α-cristobalite SiO2(101) with 4.9 single silanols per nm², band of the bend of CH bonded to two C and Hf (mixed with the C-C stretch of CH bonded to two C and Hf; the 3rd highest in wavenumber of 5 such; 2 modes per cell) at the reacting site after the step O-Hf(C5H5)(NMe2)(OH)* + H2O → O-Hf(C5H5)(OH)2* + HNMe2 (earlier: HfCp(NMe2)3 binds at O-H and loses NMe2 as HNMe2, then H2O replaces the grafted group's NMe2 with OH, releasing HNMe2), 1.6 nm² cell; DFT (PBEsol) (remark: not checked against measurements; the product may have lower forms; rough, from few k-points); sum of the two in-plane components of the infrared intensity per cell: 30 km/mol
silicon (100) (clean p(2×2) buckled-dimer starting surface, added fluorine coverage 13.5 nm⁻²), one impact of a neutral 25 eV Cl atom, normal impact, aimed 0.1 Å from the top Si atom, perpendicular distances of the path 1.30 Å to F 0.8 Å above the top and 1.50 Å to F 0.6 Å above the top, slab temperature 0 K, depth zero at the host's highest atom, positive into the slab, negative above; r2SCAN molecular dynamics (remark: one trajectory, not a mean); ΔPE at 58 fs: 9.89 eV; ΔPE at 99.3 fs: 16.76 eV; ΔPE at 140.2 fs: 15.46 eV; ΔPE at 182 fs: 13.10 eV; ΔPE at 263.6 fs: 11.27 eV; ΔPE at 303.8 fs: 9.58 eV
isolated Co adatom on Cu(111) whose top layer contains Mn at a fraction of 1/4; transition-state theory on PBEsol (remark: not checked against measurements; a lower route may have been missed; the added element's arrangement is assumed); site-to-site jump frequency per path along the easiest direction at 25 °C: 1.3e+09 s⁻¹; site-to-site jump frequency per path along the easiest direction at 100 °C: 6.3e+09 s⁻¹; site-to-site jump frequency per path along the easiest direction at 250 °C: 3.7e+10 s⁻¹; site-to-site jump frequency per path along the easiest direction at 400 °C: 1e+11 s⁻¹
amorphous HfO2 between Ti3AlC(001) electrodes, O atom (bonded to 1 Ti at 2.01 Å and 2 Hf at 2.02 to 2.16 Å; 2.8 Å from the defect's centre; 2.2 Å into the amorphous HfO2 from the electrode's outer plane) at C on O's site (0.4 Å outside the electrode's outer plane) in a stack; r2SCAN ΔSCF (remark: atoms' shifts narrowly missed their lab check; one small model of the interface; includes a wider rearrangement of the stack; atoms move off their sites; the stack's own moments are left out; the shift's zero is unsure by a few tenths of an eV); O 1s binding energy minus its average over sites 3 to 5.5 Å from the metal in amorphous HfO₂ without the defect: -0.60 eV
an adlayer of Me-amd on Al/Ru-terminated RuAl(110), 1.77 nm² cell, Me-amd: N,N'-dimethylacetamidinate; r2SCAN+rVV10//rev-vdW-DF2 (remark: not checked against measurements; the slab's lower magnetic state isn't used); adsorbate formation energy, averaged over all adsorbates at 0.6/nm², with respect to CH₄(g), NH₃(g) and H₂(g): 3.28 eV; adsorbate formation energy, averaged over all adsorbates at 1.1/nm², with respect to CH₄(g), NH₃(g) and H₂(g): 3.21 eV; adsorbate formation energy, averaged over all adsorbates at 1.7/nm², with respect to CH₄(g), NH₃(g) and H₂(g): 3.17 eV; adsorbate formation energy, averaged over all adsorbates at 2.3/nm², with respect to CH₄(g), NH₃(g) and H₂(g): 3.23 eV; adsorbate formation energy, averaged over all adsorbates at 2.8/nm², with respect to CH₄(g), NH₃(g) and H₂(g): 3.27 eV; adsorbate formation energy, averaged over all adsorbates at 3.4/nm², with respect to CH₄(g), NH₃(g) and H₂(g): 3.39 eV
InGaZnO4 (P2/m), Tc on Ga's site, Ga and Zn ordered in rows, charge 0, spin 2, about Cs symmetry, nucleus: Tc with 5 O at 2.00 to 2.20 Å, part of the defect and with the most spin; HSE06 hybrid DFT (remark: transition-metal guests' couplings missed their lab check; the orbital term is left out, and may be large); A_iso(⁹⁹Tc): -237 MHz; ⁹⁹Tc dipolar hyperfine constant b (A∥ = a + 2b): -28.2 MHz
oxygen vacancy near the a-Al₂O₃/β-Ga₂O₃(-201) interface, 3.3 Å into the β-Ga2O3 from interface 1, total charge +2, reaction: H in the O vacancy + H on a nearby anion → the vacancy + H2; HSE06 + transition-state theory with a kT/h prefactor (remark: one path at one site in one model; not checked against measurements); log10 k_f (k_f in s⁻¹, ZPE-corrected) at 125 °C: -6.6; log10 k_f (k_f in s⁻¹, ZPE-corrected) at 400 °C: 1.6; log10(k_reverse [s⁻¹]) at 125 °C, incl. ZPE: 0.7; log10(k_reverse [s⁻¹]) at 400 °C, incl. ZPE: 5.9
amorphous indium gallium zinc oxide with an atomic ratio of In:Ga:Zn = 2:3:1, O atom (bonded to 1 In and 2 Ga; 2.30 Å from the defect) at interstitial H (charge +1; as a hydroxyl; nearest metals Ga at 2.4 Å, In at 2.5 Å, Ga at 2.5 Å, Ga at 2.8 Å and Ga at 3.0 Å); r2SCAN meta-GGA (remark: not checked against measurements; a learned potential made the glass; includes a lasting rearrangement of the glass; without the cell's charged background, about 0.2 eV higher per unit of positive charge; with the core hole its sign may differ); initial-state contribution to the O 1s binding energy shift from the average over O atoms in the defect-free film: -0.33 eV; O 1s binding energy shift in the initial-state approximation, relative to the same atom without the defect: -0.06 eV
interstitial H near the interface of amorphous ZrO2 on amorphous Al2O3, 1.9 Å into the amorphous ZrO2 from interface 2, bonded to 1 O at charge +1, bonded to 2 Zr at charge -1; HSE06 hybrid DFT (remark: one site in one model; the H stays a proton, with its electrons on the stack's own atoms); integrated spin density in charge state 0: 1 Bohr magnetons; distance from the H atom to its nearest bonded neighbor, O, in the 0 charge state: 0.979 Å; Q(H) from IAO analysis, charge state 0: 0.38 e; largest atomic Hirshfeld spin population, on Zr, charge state 0: 0.40 Bohr magnetons
the aqueous cleavage of the Al-As bond of Al(OH)2(H2O)-AsH2 (a cluster model of AlAs) by acid hydrolysis with H3O⁺, 3 further explicit waters, etchant at 1 mol/L, hydrolysis; ωB97M-V/C-PCM//B3LYP-D4 (remark: this method missed its lab check; includes the metal's uptake of water; the metal may hold too few waters); G(reactant complex) − G(separated reactants) at 25 °C: -15.9 kJ/mol; transition-state Gibbs energy measured from the separated reactants, for breaking of the Al-As bond and transfer of H, 25 °C: 35.1 kJ/mol; free energy of the product complex with respect to the isolated reactants at 25 °C: -76.0 kJ/mol
near-interface O vacancy complexed with 2 H atoms at o-HfO₂(100)/a-SiO₂, 0.3 Å deep in the o-phase HfO₂, relative to interface 1; HSE06 hybrid DFT (remark: one site in one model; the passivant doesn't stay bonded at the defect; its depth differs with its charge); integrated spin density in charge state +3: 1 Bohr magnetons; largest atomic Hirshfeld spin population, on Hf, charge state +3: 0.35 Bohr magnetons
alpha-Al2O3 (R-3c), C on O's site next to F on O's site, charge -3, C1 symmetry, local vibrational mode: the 2nd highest of 2; PBEsol at r2SCAN's lattice (remark: its lab check passed, but had no case like this; may lie within the host's longitudinal optical band); harmonic wavenumber for a supercell of 80 lattice sites with single-k-point sampling: 889 cm⁻¹